Calculated properties

Ag(001) on Al-ended Ti3AlC2(0001) (312 MAX structure) by r2SCAN+rVV10 -> ideal work of separation 2.25 J/m2, work of adhesion (capped at twice the metal surface energy) 2.25 J/m2, θ_c 42.5 deg, interface spacing 2.01 Å
Fm-3m Cu(100) on Pm-3m ScF3(100) by r2SCAN+rVV10 with HSE06 band edges (remark: this method failed a lab check: a barrier's change between two metals on one substrate) -> n-type Schottky barrier 1.69 eV, p-type Schottky barrier 7.10 eV